DFT results

Calculations on a neutral missing Ta atom (v_Ta) in 1T-Ta2CS2 (Ta-rich growth conditions) with r²SCAN+rVV10 yield a formation energy E_f of 5.47 eV.